Computed values

Within r²SCAN, PdPbF6 (R-3) is found to have an electron band mass of 1.39 m_0.